According to MACE-MPA-0 (machine-learned potential), CaMgTl2Br3Cl3 (space group P1) has a polycrystalline transverse sound velocity of 1.514 km/s and an elastic Debye temperature θ_D of 161.4 K.

At the DFT-r2SCAN level, RbK2Cu3Cl6 (space group C2/m) shows an average distance between K and its 6 nearest neighbours of 3.137 Å and an average distance between Rb and its 6 nearest neighbours of 3.291 Å.

At the DFT-PBEsol level, SrOsRuO6 (space group P312) shows a ΔH_f of -1.55 eV atom⁻¹.

According to SevenNet-0 (machine-learned potential), Na3Ag2AuF6 (space group C2/m) (+1.6% (001) biaxial strain, out-of-plane dimension fixed) has a strain energy per atom of 1.175 meV atom⁻¹ and an average of the two in-plane principal stresses (tension taken as positive) of 0.690 GPa.

According to DFT-r2SCAN, IrGa2 (space group Immm) (lattice parameters set to IrAl2 values) has a N(E) within ~0.2 eV of E_F of 0.182 states/eV per atom, a ⟨v_F⟩ of 8.151 10⁵ m/s, a direction-averaged ω_p of 5.042 eV and a direction-averaged resistivity scaling figure of merit (ρ_0λ) of 17.91 10⁻¹⁶ Ω m².

According to r2SCAN+D4, SrO3 (space group Aea2) (at p = 15 GPa) has a mean atomic volume of 12.0 Å³/atom.

According to PET-OMat-S (machine-learned potential), ordered MgGe0.5Si0.5N2 (space group I-4) (remark: without LO-TO splitting) has a top zone-centre optical mode of 789 cm⁻¹.

At the LAK level, HfTaSeTe3 (space group P1) shows a N(E) within ~0.4 eV of E_F of 0.455 states/eV per atom.

At the DFT-r2SCAN level, Hg2SiSe4 (space group I-4) (remark: doubtful) shows a static dielectric constant of 17.0.

According to DFT-PBEsol, K5AuO2Te (space group P4/mmm) has a m_e* of 0.93 m_e.

At the DFT-PBEsol level, Zn7Se3Te4 (space group R3m) shows a computed smallest direct gap of 0.488 eV.

According to DFT-r2SCAN, Nb8Sn (space group Fmmm) has a N(E) within ~0.2 eV of E_F of 1.001 states/eV per atom.